Simulation summary

Crystal  Space group  Method  Result
LaPd2Al3  Cmcm  r²SCAN  unscreened plasma frequency 3.51 eV; square root of the mean-square Fermi velocity 4.53 ×10⁵ m/s; ρ_0 × λ 19.8 ×10⁻¹⁶ Ω m²; smallest intraband plasma frequency 3.23 eV; ω_p,max 3.79 eV; resistivity–mean free path product along the best axis 17.4 ×10⁻¹⁶ Ω m²
Zr4GaSi  P4/mcc  r²SCAN  nearest-neighbour spacing d(Ga–Ga) 2.68 Å; nearest-neighbour spacing d(Si–Si) 2.68 Å; distance between the nearest zirconium and silicon atoms 2.83 Å
Fe2RhPt3  Cmmm  r²SCAN  unscreened Drude plasma frequency ħω_p 5.06 eV; unscreened plasma energy (minimum over polarisation directions) 4.23 eV; plasmonic figure of merit −ε′/ε″ at 633 nm 0.17; solar absorptivity of the opaque material 33 %; luminous transmittance T_lum for a 10 nm thin film 13 %; spectral width of the hyperbolic regime 0.00 eV
Mg2IrAl3  P6_3/mmc  r²SCAN  nearest-neighbour spacing d(Al–Al) 2.58 Å; distance between the nearest iridium and aluminum atoms 2.58 Å; distance between the nearest magnesium and aluminum atoms 3.00 Å